| formula | system | method | remark | result |
|---|---|---|---|---|
| p(2×2) asymmetric-dimer reconstruction of clean Si(100) | surface Si atom (bonded to 3 Si, and to Ga of the adsorbate; 0.4 Å below the adsorbate-free surface's top heavy atom) beside intact adsorbed GaCl3, adsorbed at a surface density of 0.85 × 10¹⁴ per cm² | PBEsol ΔSCF on r2SCAN+rVV10 geometries | its lab check passed, but had no case like this; partly dissociated, with a bond stretched by over 18%; at best metastable, as a reacted form is lower | Si 2p3/2 binding energy (referenced to the vacuum level of the adsorbate-free surface, calibrated to one measured line) 104.83 eV; Si 2p3/2 core-level shift with respect to the substrate line 0.49 eV |
| clean Si-Co-Si trilayer-terminated CoSi₂(111) | surface Si atom (bonded to 2 Co and Si, and to F and C of the adsorbate; 0.3 Å above the adsorbate-free surface's top heavy atom) beside reacted CF (split into C (on Si) and F (on Si)), adsorbed at a surface density of 0.91 × 10¹⁴ per cm² | PBEsol ΔSCF on r2SCAN+rVV10 geometries | its lab check passed, but had no case like this; other products may be lower | BE(Si 2p3/2) relative to the Fermi edge with single-line experimental calibration 100.15 eV; Si 2p3/2 core-level shift with respect to the substrate line 0.57 eV |
| bare (010) surface of NiSi (space group Pnma, b < a and b < c) | surface Si atom (bonded to 4 Ni and Si, and to Cl of the adsorbate; level with the adsorbate-free surface's top heavy atom) beside intact adsorbed AlCl3, adsorbed at a surface density of 0.89 × 10¹⁴ per cm² | PBEsol ΔSCF on r2SCAN+rVV10 geometries | its lab check passed, but had no case like this; the thin slab distorts; the surface is metastable, as it has a lower form | BE(Si 2p3/2) relative to the Fermi edge with single-line experimental calibration 100.11 eV; Si 2p3/2 core-level shift with respect to the substrate line 0.34 eV |
| dried amorphous SiO2, with strained, exposed Si and 1.4 free OH per nm² | surface Si atom (bonded to 3 O, and to O of the adsorbate; 1.5 Å below the adsorbate-free surface's top heavy atom) beside reacted tBuCOOH (split into C5H9O2 (on Si) and H (on O)), coverage 0.69 per nm² | r2SCAN ΔSCF on r2SCAN+rVV10 geometries | its lab check passed, but had no case like this; one small patch, and a learned potential made the glass; the surface is metastable, as it has a lower form; other products may be lower | Si 2p3/2 binding energy (referenced to the vacuum level of the adsorbate-free surface, calibrated to one measured line) 109.11 eV; Si 2p3/2 core-level shift with respect to the substrate line 0.30 eV; Si 2p3/2 initial-state shift vs. the substrate line 0.31 eV; ΔBE_final(Si 2p3/2) vs. substrate peak -0.01 eV |
| clean C54 TiSi₂(001) surface | Si atom (bonded to 3 H and N; one of 2 alike) of intact adsorbed trisilylamine, adsorbed at a surface density of 0.64 × 10¹⁴ per cm² | RPBE ΔSCF on r2SCAN+rVV10 geometries | its lab check passed, but had no case like this; the thin slab distorts; the surface is metastable, as it has a lower form; at best metastable, as a reacted form is lower; a bond of the surface opens | BE(Si 2p3/2) relative to the Fermi edge with single-line experimental calibration 101.38 eV; Si 2p3/2 core-level shift with respect to the substrate line 2.30 eV |
| clean (0001) surface of β-Si₃N₄ | surface Si atom (bonded to 3 N, and to C of the adsorbate; 0.3 Å below the adsorbate-free surface's top heavy atom) beside intact adsorbed acetylacetone (enol), adsorbed at a surface density of 0.67 × 10¹⁴ per cm² | PBEsol ΔSCF on r2SCAN+rVV10 geometries | its lab check passed, but had no case like this; the surface is metastable, as it has a lower form; at best metastable, as a reacted form is lower | Si 2p3/2 binding energy (referenced to the vacuum level of the adsorbate-free surface, calibrated to one measured line) 106.69 eV; Si 2p3/2 core-level shift with respect to the substrate line -0.03 eV |